monoclinic HfO2 in P21/c, Si on Hf's site next to Si on Hf's site, net spin 1 μB at charge +1 and 0 μB at charge 0
functional: HSE06
remark: the host also self-traps holes; from an extrapolated curve; such barriers missed their lab check, and real ones can be far lower
classical hole trapping barrier from configuration-coordinate potential energy curves, defect charge 0 before capture: 0.03 eV
Marcus barrier for hole capture in charge state 0: 0.05 eV

α-Al$_{2}$O$_{3}$ in R$\bar{3}$c, No. 167, point defect As$_{O}$, net spin 0 μB at charge +5 and 1 μB at charge +4
functional: DD-r²SCAN
remark: it has rearranged away from the named sites; an unsure charge correction; such barriers missed their lab check, and real ones can be far lower
classical hole trapping barrier from configuration-coordinate potential energy curves, defect charge +4 before capture: 0.65 eV
Marcus barrier for hole capture in charge state +4: 0.57 eV